Simulation summary

A neutral vacant Bi site (site 1 of 2) in SrBi2SnO6 (space group R3) (30-atom cell, from the pure elements) was studied in r²SCAN (remark: doubtful: two programs disagree under PBEsol), where its formation energy E_f equals 4.73 eV.

Within SevenNet-l3i5 (machine-learned potential), a neutral vacant O site (site 3 of 4) in Gd2Si2O7 (space group P21/c) (44-atom cell, from the pure elements) is found to have a formation energy E_f of 5.81 eV.

A neutral Ti vacancy in TiNi2Al (space group P63/mmc) (32-atom cell, from the pure elements) was studied in r²SCAN, where its formation energy E_f equals 4.22 eV.

Within HSE, a neutral Ni-on-Ga antisite defect in NiZnGa (space group P42/mmc) (24-atom cell, from the pure elements) (remark: doubtful: it includes the strain energy of another functional's geometry) is found to have a formation energy E_f of 1.20 eV.

Within r2SCAN+D3(BJ)-ATM, the neutral F interstitial in V2Te9 (space group C2/c) (44-atom cell, from the pure elements) (remark: doubtful: it includes the strain energy of another functional's geometry) is found to have a formation energy E_f of -2.83 eV.

A neutral vacant N site (site 3 of 3) in Ga6N3P2As (space group Pm) (24-atom cell, from the pure elements) was studied in r2SCAN+D4, where its formation energy E_f equals 2.38 eV.

A neutral Te-on-Se antisite defect (next to 5 Pb and 1 Sn) in Pb3SnSe3Te (space group Amm2) (32-atom cell, from the pure elements) was studied in r²SCAN, where its formation energy E_f equals 0.28 eV.

A neutral vacant O site (site 2 of 2) in NaZnSO4F (space group C2/c) (32-atom cell, from the pure elements) was studied in GGA-PBEsol, where its formation energy E_f equals 2.81 eV.